## single tin adatom on suspended monolayer InSe without defects
RPBE on r²SCAN+rVV10 geometries results
remark: the same calculation in r2SCAN+rVV10 missed its lab check
E_bind at the most favourable binding site, free-atom reference, positive when bound: 0.92 eV
ETS (through-sheet penetration, free atom = 0): 0.88 eV

## one W atom on free-standing monolayer 1H-MoS2 with one S vacancy in the upper face, at 4% biaxial tension
rev-vdW-DF2 on r²SCAN+rVV10 geometries results
remark: not checked against measurements
through-layer migration barrier for an atom landing on the upper face, relative to its landing site: 2.12 eV
permeation barrier through the sheet from the lower side, relative to the adsorption site where the atom lands: 2.12 eV

## In(SH)3(g) dissociating to In(SH)2(g) and SH(g)
CCSD(T)//ωB97X-D3(BJ) results
remark: not checked against measurements
bond dissociation energy (BDE) at 0 K: 3.06 eV

## fcc Rh(111) / 4 atomic planes of fcc Al(111) / fcc Rh(111) junction, bottom to top, strain up to 3.2%, close-packed rows parallel, leads aligned
r2SCAN results
remark: an idealized interface
Rh–Al interlayer distance (Rh underneath): 1.96 Å
closest Rh–Al contact between the aluminum layer and the rhodium below it: 2.51 Å

## hydroxylated α-Al2O3(0001) (15.3 bridging OH/nm²), band of the O-H stretch of hydrogen-bonded OH bonded to two Al and Hf (2 modes per cell) at the reacting site before the step O-HfCl3* + H2O → O-HfCl2(OH)* + HCl (earlier: HfCl4 binds at O-H and loses Cl as HCl), supercell cross-section 1.4 nm²
r²SCAN+rVV10 results
remark: not checked against measurements
integrated IR absorption intensity per cell, polarised along the surface normal: 12 km/mol

## Be,O-codoped wurtzite GaN with 4.17% of the cation sites occupied by Be and 4.17% of the anion sites by O, zero pressure, one Ga46Be2N46O2 SQS, single-domain state
PBEsol results
remark: not checked against measurements
stress-form piezoelectric constant (e33): 0.79 C/m²
stress-form piezoelectric constant (e31): -0.31 C/m²
stress-form piezoelectric constant (e15): -0.19 C/m²
piezoelectric stress constant e31,f of a clamped thin film: -0.49 C/m²

## (NH2 + H)/Si(100)-(2×1) at one pair per dimer with all NH2 along the same edge of the row, reaction N-H* + GaMe3 → N-GaMe2* + CH4 (first ligand exchange), slab area 1.18 nm² per cell
transition-state theory on HSE06-D3(BJ)//r²SCAN+rVV10 with a ωB97M-V cluster correction results
remark: r2SCAN+rVV10 missed its lab check on barriers
lg(r/s⁻¹) per vacant site for reaction from the gas phase at 100 °C and 1 Torr: -5.4
lg(r/s⁻¹) per vacant site for reaction from the gas phase at 200 °C and 1 Torr: -4.2
lg(r/s⁻¹) per vacant site for reaction from the gas phase at 300 °C and 1 Torr: -3.5
lg(r/s⁻¹) per vacant site for reaction from the gas phase at 400 °C and 1 Torr: -2.9
log_10 k(100 °C) for barrier crossing by the adsorbed reactant (k in s⁻¹): -3.9
log_10 k(200 °C) for barrier crossing by the adsorbed reactant (k in s⁻¹): -0.1

## single-atom Nb on a suspended graphene sheet with a 4O-substituted divacancy rim, adsorption site, 70-atom periodic sheet
r²SCAN+rVV10 results
adatom-side work function: 3.89 eV

## alpha-Ga2O3 (space group R-3c), Br on O's site
DD-RSH-CAM results
remark: this method missed its lab check
maximum stable charge state: 1 e
lowest stable charge state q: 0.00 e

## a-InZnO (In:Zn = 1:3), O atom (bonded to 2 In and 2 Zn; 2.88 Å from the defect) at an O vacancy holding one H (charge +1; as H on metal; the missing O was bonded to 1 In and 3 Zn; nearest metals Zn at 1.9 Å, Zn at 1.9 Å, Zn at 2.5 Å, In at 2.7 Å and In at 3.3 Å)
r2SCAN results
remark: not checked against measurements; a learned potential made the glass; the structure isn't a minimum in HSE06; without the cell's charged background, about 0.2 eV higher per unit of positive charge; with the core hole its sign may differ
initial-state oxygen 1s core-electron binding energy minus its mean value in the film without defects: 0.32 eV
initial-state ΔBE(O 1s) vs. the same atom without the defect: 0.14 eV

## hydroxylated low-cristobalite SiO2(101) with 4.9 non-geminal silanols per nm², etch step (*O)3Si(OH) + HF(g) + H2O(g) → (*O)2SiF(OH) + *OH + H2O(g) (HF breaking the Si-O back bond, with H2O as the proton's relay), 1.63 nm^2 surface supercell
r²SCAN+rVV10 results
remark: this method missed its lab check on barriers; a better way to the gas may need less
largest cumulative energy rise from any state to a later one on the reaction and desorption pathway: 1.29 eV

## Ru(0001) slab carrying a complete H adlayer in the fcc hollows, reaction H2 → H* + H*, simulation cell cross-section 1.01 nm²
r²SCAN+rVV10 results
remark: this method missed its lab check on barriers
activation energy Ea referenced to the adsorbed state: 0.73 eV
apparent activation energy relative to the separated reactants: 0.69 eV

## amorphous HfO2 with 6.7 OH per nm², reaction O-H* + Hf(MeCp)2Me(OMe) → O-Hf(MeCp)2(OMe)* + CH4 (Hf(MeCp)2Me(OMe) = methoxo(methyl)bis(methylcyclopentadienyl)hafnium) at a full inhibitor layer of (dimethylamino)trimethylsilane (bound by SiMe3(NMe2) + H* → SiC3H9* + C2H7N; 2.5 per nm²), less one molecule per cell,, 1.19 nm² cell, gas at 10 Pa
transition-state theory on optB88-vdW//r²SCAN+rVV10 results
remark: not checked against measurements; a spectator ligand has slipped on or left its metal; one patch of a glass that a learned potential made; the separated products may be too high; with estimated vibrations
log10[k_des(product) (s⁻¹)] at 250 °C: 12.9

## initially bare NiAl(110), after adsorbing 17.3 H per nm², removal of one surface atom as AlH3(g), 0.92 nm² cell
r²SCAN+rVV10 results
remark: not checked against measurements; an upper bound
E_removal (easiest site found, any ligands from the surface): 3.78 eV

## reaction Ir(C2H4)2(acac)* + O* → Ir(C2H4)2* + CH3C(O)2CHC(CH3)O* on Ir(111), acac: acetylacetonate
rev-vdW-DF2 results
remark: this method puts whole depositions too far uphill
reaction energy for separately adsorbed reactants and products: -0.35 eV

## AlN (space group P63mc), ordered alloy with Ga on 1 of 2 Al sites, wurtzite structure, neutral AlGaN2 cell of symmetry P3m1, Ga fills whole (0001) planes, in shear on (10-10) along [-12-10], other stresses relaxed
PBEsol results
Cauchy shear stress τ under 1.4% shear deformation: 1.60 GPa
Cauchy shear stress τ under 3.5% shear deformation: 3.97 GPa
Cauchy shear stress τ under 7% shear deformation: 7.74 GPa
Cauchy shear stress τ under 10.5% shear deformation: 11.1 GPa
Cauchy shear stress τ under 14% shear deformation: 14.0 GPa
Cauchy shear stress τ under 17.5% shear deformation: 16.2 GPa